formula & symmetry & theory & average volume per atom [Å3/atom] \\
\hline
AgGdO6Ti2 & Cmc2_1 & DFT (r2SCAN) & 12 \\